Q: What does PBEsol on HSE06 geometries give for the N–N complex (NO–NO) in bixbyite In2O3 (No. 206) (charge +3, spin 1/2, about C1 symmetry, nucleus: In with 5 O at 2.09 to 2.20 Å and 1 N at 2.45 Å, 2.45 Å from the atom with the most spin)?
A: The NQCC of ¹¹⁵In is 235 MHz and the Voronoi atomic spin population ρ is 0.029 electrons.